Computed values

Crystal & Case & Method & Remark & Shortest bond from adsorbate Co to surface Cu [Å] \\
\hline
dichloro(tetramethylethylenediamine)cobalt adsorbed on bare Cu(111) & coverage 1.14 per nm², intact & vdW-DF2 & partly dissociated, with a bond stretched by over 18%; at best metastable, as a reacted form is lower in r2SCAN+rVV10 & 2.62 \\